Computed values

We ran r2SCAN on the (110) surface plane of ordered ZnSiAs1.5P0.5 [C2, No. 5] (top layer a half-occupied layer of Zn, then As, from the bulk band edges) and found that its ionization potential is 5.3 eV.